DFT results

a-Si$_{0.59}$B$_{0.41}$O$_{1.51}$N$_{0.19}$ by r2SCAN with HSE06's shift (remark: a learned potential made the glass) -> calculated Tauc gap 6.51 eV, refractive index at 633 nm 1.510
a-Al$_{2}$O$_{3}$–SiO$_{2}$–La$_{2}$O$_{3}$ (39.4 mol% Al$_{2}$O$_{3}$, 42.5 mol% SiO$_{2}$, 18.1 mol% La$_{2}$O$_{3}$) by DFT (r2SCAN) (remark: a learned potential made the glass) -> formation energy -3.233 eV/atom
a-Sb$_{15}$Te$_{74}$Se$_{11}$ (at.%) by r2SCAN+rVV10 (remark: a learned potential made the glass) -> density 5.691 g/cm³, Young's modulus 18.2 GPa, mean coordination 2.38, mean bond length 2.822 Å, formation energy 0.0533 eV/atom
a-Al$_{2}$O$_{3}$–SiO$_{2}$ (42.9 mol% Al$_{2}$O$_{3}$, 57.1 mol% SiO$_{2}$) by r2SCAN+rVV10 (remark: a learned potential made the glass) -> density 2.761 g/cm³, Young's modulus 109 GPa, mean coordination of the cations 4.30, mean bond length 1.737 Å, formation energy -3.07 eV/atom
amorphous As30Ge29Se41 by r2SCAN+rVV10 (remark: a learned potential made the glass) -> density 4.595 g/cm³, Young's modulus 26.2 GPa, mean coordination 2.86, mean bond length 2.438 Å, formation energy -0.0737 eV/atom
a-SiO$_{2}$–P$_{2}$O$_{5}$–La$_{2}$O$_{3}$–CaO (69 mol% SiO$_{2}$, 11.9 mol% P$_{2}$O$_{5}$, 7.1 mol% La$_{2}$O$_{3}$, 11.9 mol% CaO) by DFT (r2SCAN) (remark: a learned potential made the glass) -> static dielectric constant 6.77
amorphous Zr48La37Hf15 oxide by r2SCAN with HSE06's shift (remark: a learned potential made the glass) -> calculated Tauc gap 5.24 eV, refractive index at 633 nm 2.108
amorphous Sn67Ge18Zn9Al6 oxide by r2SCAN+rVV10 (remark: a learned potential made the glass) -> density 6.092 g/cm³, Young's modulus 120 GPa, mean coordination of the cations 5.52, mean bond length 2.015 Å, formation energy -1.79 eV/atom
a-Ge$_{18}$As$_{45}$Te$_{37}$ (at.%) by r2SCAN with HSE06's shift (remark: a learned potential made the glass; this method failed a lab check: Tauc gap, between like materials) -> calculated Tauc gap 0.645 eV
a-SiO$_{2}$–P$_{2}$O$_{5}$–B$_{2}$O$_{3}$–Y$_{2}$O$_{3}$ (85.7 mol% SiO$_{2}$, 5.7 mol% P$_{2}$O$_{5}$, 5.1 mol% B$_{2}$O$_{3}$, 3.4 mol% Y$_{2}$O$_{3}$) by r2SCAN+rVV10 (remark: a learned potential made the glass) -> density 2.422 g/cm³, Young's modulus 62.0 GPa, mean coordination of the cations 4.03, mean bond length 1.648 Å, formation energy -2.89 eV/atom
amorphous La55Hf45 oxide by r2SCAN with HSE06's shift (remark: a learned potential made the glass) -> calculated Tauc gap 5.36 eV, refractive index at 633 nm 2.066
a-Al$_{2}$O$_{3}$–Lu$_{2}$O$_{3}$–La$_{2}$O$_{3}$ (66 mol% Al$_{2}$O$_{3}$, 20 mol% Lu$_{2}$O$_{3}$, 14 mol% La$_{2}$O$_{3}$) by r2SCAN with HSE06's shift (remark: a learned potential made the glass) -> refractive index at 633 nm 1.788
a-SnO$_{2}$–SiO$_{2}$–ZnO (62 mol% SnO$_{2}$, 26 mol% SiO$_{2}$, 12 mol% ZnO) by r2SCAN+rVV10 (remark: a learned potential made the glass) -> density 5.268 g/cm³, Young's modulus 89.8 GPa, mean coordination of the cations 5.12, mean bond length 1.966 Å, formation energy -2.01 eV/atom
a-As$_{25}$Te$_{57}$Se$_{18}$ (at.%) by r2SCAN with HSE06's shift (remark: a learned potential made the glass) -> refractive index at 1550 nm 4.357
a-La$_{2}$O$_{3}$–HfO$_{2}$–Al$_{2}$O$_{3}$–Y$_{2}$O$_{3}$ (34.9 mol% La$_{2}$O$_{3}$, 41.3 mol% HfO$_{2}$, 17.5 mol% Al$_{2}$O$_{3}$, 6.3 mol% Y$_{2}$O$_{3}$) by r2SCAN with HSE06's shift (remark: a learned potential made the glass) -> calculated Tauc gap 5.46 eV, refractive index at 633 nm 1.980
a-Al$_{0.54}$Hf$_{0.46}$O$_{1.32}$N$_{0.27}$ by DFT (r2SCAN) (remark: a learned potential made the glass) -> static dielectric constant 13.9
a-HfO$_{2}$–Y$_{2}$O$_{3}$ (79.5 mol% HfO$_{2}$, 20.5 mol% Y$_{2}$O$_{3}$) by DFT (r2SCAN) (remark: a learned potential made the glass) -> static dielectric constant 18.9
a-Al$_{2}$O$_{3}$–BaO (36.1 mol% Al$_{2}$O$_{3}$, 63.9 mol% BaO) by r2SCAN with HSE06's shift (remark: a learned potential made the glass) -> calculated Tauc gap 4.83 eV, refractive index at 633 nm 1.752
amorphous Ge23S77 by DFT (r2SCAN) (remark: a learned potential made the glass) -> static dielectric constant 5.57
a-In$_{2}$O$_{3}$-ZnO (molar ratio 47.1:52.9) by r2SCAN with HSE06's shift (remark: a learned potential made the glass) -> refractive index at 633 nm 2.164
a-Sb$_{41}$Se$_{59}$ (at.%) by r2SCAN with HSE06's shift (remark: a learned potential made the glass; this method failed a lab check: Tauc gap, between like materials) -> calculated Tauc gap 1.35 eV
a-As$_{40}$Te$_{28}$Se$_{32}$ (at.%) by r2SCAN+rVV10 (remark: a learned potential made the glass) -> density 4.908 g/cm³, Young's modulus 16.9 GPa, mean coordination 2.43, formation energy 0.0408 eV/atom
a-Ge$_{17}$As$_{18}$Se$_{65}$ (at.%) by a learned potential -> density 4.032 g/cm³, number density 31.47 atoms/nm³, mean coordination 2.527
a-Ge$_{20}$Si$_{49}$Te$_{31}$ (at.%) by DFT (r2SCAN) (remark: a learned potential made the glass) -> static dielectric constant 15.5
Ni$_{54}$Ta$_{19}$Cu$_{10}$Si$_{17}$ metallic glass (at.%) by DFT (r2SCAN) (remark: a learned potential made the glass) -> density 10.45 g/cm³, mean coordination 12.2, mean bond length 2.581 Å, formation energy -0.262 eV/atom
amorphous Si80Y14Mg6 oxynitride with 50% N by DFT (r2SCAN) (remark: a learned potential made the glass) -> static dielectric constant 8.83
amorphous Sn58Zn22In20 oxide by r2SCAN with HSE06's shift (remark: a learned potential made the glass) -> calculated Tauc gap 2.11 eV, refractive index at 633 nm 2.087
Fe$_{62}$Co$_{28}$Y$_{10}$ metallic glass (at.%) by DFT (r2SCAN) (remark: a learned potential made the glass) -> density 7.393 g/cm³, mean coordination 12.4, mean bond length 2.663 Å, formation energy 0.0591 eV/atom
a-HfO$_{2}$–Al$_{2}$O$_{3}$ (93 mol% HfO$_{2}$, 7 mol% Al$_{2}$O$_{3}$) by DFT (r2SCAN) (remark: a learned potential made the glass) -> static dielectric constant 17.0
a-Si$_{0.66}$Ca$_{0.34}$O$_{1.27}$N$_{0.26}$ by r2SCAN with HSE06's shift (remark: a learned potential made the glass) -> calculated Tauc gap 5.90 eV, refractive index at 633 nm 1.678
a-Hf$_{0.65}$La$_{0.35}$O$_{0.73}$N$_{0.73}$ by DFT (r2SCAN) (remark: a learned potential made the glass) -> static dielectric constant 25.2
amorphous Si72Al28 oxynitride with 33% N by hybrid DFT (HSE06) (remark: a learned potential made the glass) -> calculated gap with tail states 4.55 eV